Computed values

Crystal	Symmetry	System	Theory	Remark	γ_surf [J m⁻²]
Pb₁₈MnTiO₂₂	I4, #79	(100)-oriented surface	r2SCAN+rVV10	-	0.68
CoMo₁₇N₃₆	R3m, #160	(0001)-oriented surface	r2SCAN	-	1.91
ReCd₇In₁₆Ge₈As₃₂	I-42m, #121	(110)-oriented surface	r2SCAN+rVV10	-	0.70
Ba₄Si₂Te₅Se₃	P1, #1	(10-1)-oriented surface	r2SCAN+rVV10	-	0.38
SbSeI	Pnma	(001) surface	r2SCAN+rVV10	-	0.27
BaZrTe3	Pnma	(101) surface	r2SCAN	-	0.31
Cs₃ZnBr₅	I4/mcm, #140	(112)-oriented surface	r2SCAN+rVV10	-	0.25
LuNi₂Si₂	I4/mmm, #139	(104)-oriented surface, no spin	r2SCAN	-	1.79
TaBeB	P63/mmc	(0001) surface	r2SCAN	-	3.97
ZrMoAl	Amm2, #38	(111)-oriented surface	r2SCAN	-	2.26
Be₈Sn₇SiAs₁₂P₄	P1, #1	(110)-oriented surface	r2SCAN	perhaps lowered by a distortion	0.95
C11b niobium disilicide	-	(001)-oriented surface	r2SCAN	-	1.71